Simulation summary

Q: What does r2SCAN+rVV10 give for WTe2 [P-6m2]?
A: The theoretical minimum direct band gap is 1.095 eV.

Task: estimate the r²SCAN result for a substitutional O impurity at the N site (site 2 of 4) in rhombohedral N7 Nb1 Ti4 Zr2 [R-3m] (with 14.3% oxygen).
Answer: average DOS within approximately ±0.4 eV of the Fermi level 0.427 states/eV per atom

Task: estimate the HSE06 result for the (10-10) hexagonal Ni1 Si1 Ta1 surface [P-62m] (thickness t = 21.2 Å).
Answer: WF 3.76 eV

Task: estimate the BEEF-vdW result for the (100) tetragonal B2 Ta1 surface [I4_1/amd] (thickness t = 9.5 Å).
Answer: average DOS within approximately ±0.2 eV of the Fermi level 0.241 states/eV per atom

Task: estimate the r²SCAN result for neutral antisite Ni on the Ge sublattice (site 2 of 3) in tetragonal Ca2 Ga1 Ge4 Ni3 [P-4m2] (30-atom host supercell).
Answer: mean outward relaxation of the nearest neighbours around the defect -0.001 Å and maximum displacement of a host atom from its unrelaxed position 0.158 Å

Q: What does r2SCAN+SOC give for monoclinic Ge1 Sc5 Se5 [C2/m]?
A: The enthalpy of formation is -1.80 eV per atom.

Q: What does r2SCAN+SOC give for the (001) monoclinic Al2 Pt8 Rh1 surface [C2/m] (thickness t = 5.9 Å)?
A: The WF is 4.83 eV.

Task: estimate the PBEsol result for a two-dimensional structure of I6 Li2 Te1.
Answer: a-axis lattice constant 7.205 Å and thickness excluding van der Waals radii 3.385 Å

Q: What does HSE06 give for MgPb3S3Se [R3m]?
A: The theoretical widest band gap in the vicinity of the Fermi level is 0.739 eV and the theoretical energy gap between occupied and unoccupied states is 0.739 eV.

Q: What does PET-OMat-S (machine-learned potential) give for monoclinic Cu4 Pd5 Pt1 [P2/m]?
A: The aggregate shear-wave velocity V_S is 2.198 km/s and the elastic Debye temperature θ_D is 304.5 K.

Task: estimate the HISS+SOC result for the (11-20) rhombohedral As1 Na1 Te2 Zr2 surface [R-3m] (thickness t = 4.0 Å) (remark: doubtful: this k-mesh is coarse for a metal).
Answer: ionization potential (IP) 4.32 eV

Q: What does PBEsol give for the (100) monoclinic N5 Nb2 Zr3 surface [C2/m] (thickness t = 4.6 Å)?
A: The WF is 4.40 eV.

Task: estimate the r2SCAN+D3(BJ) result for a two-dimensional structure of triclinic F2 O3 Te2 [P-1] (2-layer stack).
Answer: ionization potential (IP) 7.54 eV

Q: What does r²SCAN give for a neutral I vacancy (site 2 of 2) in rhombohedral I6 Na2 Sb1 Tl1 [R3] (30-atom host supercell)?
A: The M_tot per cell is 1 Bohr magnetons and the highest spin moment of any atom is 0.500 Bohr magnetons.

Task: estimate the LDA result for a neutral Au vacancy (next to 5 Sb and 1 Sn) in tetragonal Au3 Sb2 Sn1 [I4/mmm] (pure-element reservoirs, 30-atom supercell) (remark: doubtful: it includes the strain energy of another functional's geometry).
Answer: formation energy E_f 0.13 eV

Task: estimate the r²SCAN result for a neutral Ag-on-Ir antisite (14-fold site) in Sc4Ir3Ag [R-3m] (32-atom cell).
Answer: mean outward relaxation of the nearest neighbours around the defect 0.033 Å and maximum displacement of a host atom from its unrelaxed position 0.088 Å

Task: estimate the rVV10 result for neutral antisite Cd on the Mg sublattice in orthorhombic Cd2 Mg1 O4 Sn1 [Amm2] (pure-element reservoirs, 32-atom supercell) (remark: doubtful: a label or description may not fit the structure that was computed).
Answer: formation energy E_f 3.34 eV

Task: estimate the r²SCAN result for the (11-20) rhombohedral F6 Ra1 Sn1 surface [R-3] (thickness t = 7.6 Å).
Answer: ionization potential (IP) 9.75 eV

Q: What does HSE06 give for the (100) orthorhombic Al2 B1 P3 surface [Imm2] (thickness t = 9.0 Å)?
A: The mean nearest-neighbor separation is 2.097 Å, the slab thickness between the outermost nuclei is 7.652 Å and the minimum distance between any two atoms is 1.922 Å.

Task: estimate the BEEF-vdW result for a (10-11) film of PtAg (about 9 Å thick ({20-21} on the underlying hexagonal axes), with Au for the outermost Ag).
Answer: WF 5.30 eV

Task: estimate the BEEF-vdW result for NiTa2Se6 [C2/m] (remark: doubtful: it includes the strain energy of another functional's geometry).
Answer: enthalpy of formation -0.61 eV per atom

Task: estimate the LDA result for the (001) cubic Ag1 Al1 surface [Fd-3m] (thickness t = 10.0 Å).
Answer: surface formation energy 1.29 J/m²

Task: estimate the PET-OMat-S (machine-learned potential) result for cubic Cl6 K1 V1 [F-43m].
Answer: longitudinal sound speed in the polycrystalline material 2.391 km/s, aggregate shear-wave velocity V_S 1.289 km/s and elastic Debye temperature θ_D 136.6 K

Q: What does r²SCAN give for orthorhombic ordered CdSe0.25S0.75 [Amm2]?
A: The arithmetic mean of the Voigt and Reuss shear moduli is 16.55 GPa, the isotropic Young's modulus in the Voigt–Reuss–Hill (VRH) scheme is 45.38 GPa, the Voigt-Reuss-Hill Poisson ratio ν_VRH is 0.371, the longitudinal sound speed in the polycrystalline material is 4.042 km/s, the aggregate shear-wave velocity V_S is 1.832 km/s and the elastic Debye temperature θ_D is 206.8 K.

Q: What does HSE06 give for the (100) tetragonal Br2 Cl2 Cs2 Pb1 surface [I4/mmm] (thickness t = 8.4 Å)?
A: The ionization potential (IP) is 5.88 eV.

Task: estimate the Stillinger-Weber (force field) result for CdHg2Zn2Te5 [R3m] (remark: without LO-TO splitting).
Answer: highest-frequency Γ mode without LO–TO splitting 264 cm-1

Q: What does PBEsol give for the neutral H interstitial in rhombohedral Bi1 I6 Na2 Tl1 [R3] (pure-element reservoirs, 30-atom supercell) (remark: doubtful: it includes the strain energy of another functional's geometry)?
A: The formation energy E_f is 1.50 eV.

Q: What does r2SCAN+rVV10 give for Ru substituting for In in φ-AgIn2 [I4/mcm] (1 in 16)?
A: The average DOS within approximately ±0.4 eV of the Fermi level is 0.410 states/eV per atom.

Task: estimate the r2SCAN+rVV10 result for a neutral native Sn interstitial in trigonal S6 Sn1 Ti1 Zr1 [P3m1] (36-atom host supercell) (remark: doubtful: the moment doesn't fit the electron count, so bands are partly filled on this k-mesh).
Answer: M_tot per cell 0.666 Bohr magnetons and highest spin moment of any atom 0.070 Bohr magnetons

Q: What does BEEF-vdW give for neutral antisite Sb on the Os sublattice in filled skutterudite BaOs4Sb12 (34-atom host supercell)?
A: The average DOS within approximately ±0.4 eV of the Fermi level is 0.278 states/eV per atom.

Task: estimate the r²SCAN result for the (010) surface of Tl3Cd2I7 [Pbam] (14.7 Å film).
Answer: ionization potential (IP) 6.01 eV

Q: What does HSE12 give for BaIr [P63/mmc]?
A: The average DOS within approximately ±0.4 eV of the Fermi level is 0.887 states/eV per atom.